Calculated properties

According to r²SCAN+rVV10, the noncentrosymmetric orthorhombic Pca2₁ polymorph of HfO2 ((001) film at -3% biaxial strain) has an effective coordination number of Hf of 6.8, a mean bond length of Hf of 2.107 Å, an effective coordination number of O of 3.4 and a mean bond length of O of 2.104 Å.
According to r²SCAN+rVV10, tetragonal (P42/nmc) HfO2 with N on 3.12% of the anion sites and compensating vacancies on 1.56% of the O sites (clamped to the polar phase's (111) plane at +2% biaxial strain, in its own lowest orientation, Hf32O61N2 cell) (remark: the tetragonal cell is distorted, and is tetragonal only on average) has an effective coordination number of Hf of 6.6, a mean bond length of Hf of 2.136 Å, an effective coordination number of O of 3.4, a mean bond length of O of 2.137 Å, an effective coordination number of N of 3.8 and a mean bond length of N of 2.153 Å.
According to r²SCAN+rVV10, O-deficient antipolar orthorhombic (Pbca) HfO2 with 3.12% of the O sites vacant, uncompensated (clamped to the polar phase's (111) plane at -2% biaxial strain, in its own lowest orientation, Hf32O62 cell) has an effective coordination number of Hf of 6.6, a mean bond length of Hf of 2.117 Å, an effective coordination number of O of 3.4 and a mean bond length of O of 2.115 Å.
At the r²SCAN+rVV10 level, antipolar orthorhombic (Pbca) HfO2 with uncompensated vacancies on 1.56% of the O sites (clamped to the polar phase's (111) plane at 0% biaxial strain, in its own lowest orientation, Hf32O63 cell) shows an effective coordination number of Hf of 6.7, a mean bond length of Hf of 2.134 Å, an effective coordination number of O of 3.5 and a mean bond length of O of 2.132 Å.